Calculated properties

With r2SCAN+rVV10, we obtain for Na4RuH6 [P4/mnc, no. 128] (face: (0 0 1)) a mean surface energy of the equilibrium shape of 0.58 J/m², a share of the equilibrium shape on its main form of face of 72 %, a flatness of the equilibrium shape of 1.06, an elongation of the equilibrium shape of 1, a sphericity of the equilibrium shape of 0.91 and a formation energy of a 5 nm particle of -0.267 eV per atom.

Calculations on Cu3Ta4O12 [C2/m, no. 12] with r2SCAN+U yield a volume of 14.5 Å³/atom.